Simulation summary

compound  symmetry  theory  result
Sc3Rh5B2  P4/mbm, tetragonal  r²SCAN  B-site V_zz 0.24 ×10²¹ V/m²; η_Q(B) 0.66; modulus of the boron nuclear quadrupole coupling e²Qq/h 0.232 MHz; highest-frequency B NQR line 0.124 MHz
LaCuAl6  P4/mmm, tetragonal  r²SCAN  La-site V_zz 5.59 ×10²¹ V/m²; η_Q(La) 0.00; modulus of the lanthanum nuclear quadrupole coupling e²Qq/h 27.9 MHz; highest-frequency La NQR line 5.97 MHz; Cu-site V_zz 1.83 ×10²¹ V/m²; η_Q(Cu) 0.00
FeAl2S4  I-42m, tetragonal  r²SCAN  Fe-site V_zz 14.0 ×10²¹ V/m²; η_Q(Fe) 0.01; Al-site V_zz 0.25 ×10²¹ V/m²; η_Q(Al) 0.01; modulus of the aluminum nuclear quadrupole coupling e²Qq/h 0.881 MHz; highest-frequency Al NQR line 0.264 MHz
SrLa2BeO5  Pna21, orthorhombic  r²SCAN  Sr-site V_zz 4.23 ×10²¹ V/m²; η_Q(Sr) 0.74; modulus of the strontium nuclear quadrupole coupling e²Qq/h 31.2 MHz; highest-frequency Sr NQR line 4.96 MHz; Be-site V_zz -0.16 ×10²¹ V/m²; η_Q(Be) 0.79